DFT results

When SnSbSF₃ in Pm is calculated with r²SCAN, the calculated bandgap is 2.6 eV.
When sinoite (Si₂ON₂) is calculated with GW (G0W0@r2SCAN), the calculated bandgap is 7.6 eV.
We ran r2SCANh on CsF₃ in R3̄m and found that its calculated bandgap is 4.0 eV.
We ran HSE06 on beta-NaFeO2-type MgSiN₂ and found that its calculated bandgap is 5.6 eV. As measured, it has a band gap of 5.6 eV (X-ray emission and absorption).
We ran HSE06 on ClO₂F₇ in C2 and found that its calculated bandgap is 5.2 eV.
We ran HSE06 on Y₂Bi₄O₉ in C222 and found that its calculated bandgap is 1.4 eV.
We ran HSE06 on KTa(BO₃)₂ in R3̄ and found that its calculated bandgap is 5.2 eV.
We ran HSE06 on CsBeNbO₄ in F4̄3m and found that its calculated bandgap is 6.0 eV.